Calculated properties

When Al substituting for Cu at the Σ5 (310)[001] symmetric tilt grain boundary in θ-CuAl2 (substituting for Cu 2.0 Å from the boundary plane, one antisite atom per 0.91 nm²) is calculated with r²SCAN (remark: not checked against measurements), the segregation energy from a substitutional site in bulk CuAl2 (negative if bound) is -0.03 eV.